First-principles data

Formula  Space group  Case  Theory  Remark  Result
Ni6In2C  Fm-3m  -  mBEEF  doubtful: it includes the strain energy of another functional's geometry  E_f -0.08 eV per atom
Na-Au-Sn compound Na2AuSn3  #194  tungsten on the sodium site (6-fold site), 1 out of 8  DFT (r2SCAN)  doubtful: the moment doesn't fit the electron count, so bands are partly filled on this k-mesh  calculated E_LUMO − E_HOMO 0.000 eV
Ti3IrRh2  P4/mmm  Nb substituting for Ti (next to 8 Rh and 4 Ti), 1 in 12  PET-OMat-S (machine-learned potential)  -  energy of substitution 0.87 eV
AgHg2InSSe3  #8  -  DFT (r2SCAN)  -  crystal density 6.638 g/cm^3; average nearest-neighbor distance 2.565 Å; lattice constant a 8.639 Å; b-axis lattice constant 8.620 Å; cell parameter along the c axis 7.361 Å; lattice angle β of the conventional cell 125.4 degrees
AsN5TaZr5  #1  middle pair  r2SCAN+SOC  -  near-Fermi-level density of states (DOS, window half-width ≈ 0.4 eV) 0.321 states/eV per atom
YbCeSe3 (ytterbium cerium selenide)  #63  -  DFT (PBEsol)  doubtful  near-Fermi-level density of states (DOS, window half-width ≈ 0.2 eV) 4.094 states/eV per atom
RhPd  P3m1  -  N12-SX  -  calculated band gap E_g 0.00 eV
MnAuSe4 (manganese gold selenide)  #10  -  MS0  -  near-Fermi-level density of states (DOS, window half-width ≈ 0.4 eV) 0.220 states/eV per atom; near-E_F spin polarization -70.42 %; largest on-site spin moment 2.059 μ_B
NaSrAs  F-43m  (110) surface, 15.1 Å film  optB88-vdW  -  electron affinity (EA) 2.96 eV
Ba-Ca-Mn-Bi compound BaCaMn4Bi4  #6  -  r2SCAN+rVV10  not the ground state  net magnetic moment μ 1.70 μB/atom
RbNa2SbO4  I-42m  (100) surface, 5.9 Å film  hybrid DFT (HSE06)  -  γ_surf 0.41 J/m^2
CdCu2GeSSe3  #8  (010) slab, film thickness 4.0 Å  hybrid DFT (HSE06)  -  calculated band gap E_g 2.64 eV
O2Si  -  thin film exposing the (10-11) face, ca. 14 Å thick  hybrid DFT (HSE06)  -  ionization potential 8.10 eV
Ba4S3Si2Te5  #1  -  DFT (r2SCAN)  -  electron effective mass 0.66 m_e
In2AlPAs2  P-3m1  neutral In-on-Al antisite, 24-atom cell  TASK  -  near-Fermi-level density of states (DOS, window half-width ≈ 0.4 eV) 0.373 states/eV per atom
PbSSeSn  #8  (010) slab, film thickness 10.6 Å  DFT (PBEsol)  -  electron affinity (EA) 4.01 eV